| Formula | Space group | Case | Functional | Remark | Result |
|---|---|---|---|---|---|
| amorphous In-Zn-O with In:Zn = 1:5 | - | O atom (bonded to 4 Zn; 3.64 Å from the defect) at an O vacancy holding two H (charge 0; as two H on metals; the missing O was bonded to 4 Zn; nearest metals Zn at 1.9 Å, Zn at 1.9 Å, Zn at 2.3 Å, Zn at 2.4 Å and Zn at 3.1 Å) | HSE06 on r²SCAN geometries | such values missed their lab check; a learned potential made the glass | oxygen-17 quadrupolar coupling C_Q -2.78 MHz |
| TaB2 | P6/mmm | K migration by the vacancy mechanism, on Ta's site, paired with a vacancy of Ta | RPBE on r²SCAN geometries | not checked against measurements; activation energies built on it missed their lab check | Em in the (001) plane 6.18 eV; upper limit on the migration energy for diffusion in all three dimensions 8.46 eV; energy of the highest solute–vacancy exchange transition state above the lowest-energy solute–vacancy pair 3.45 eV |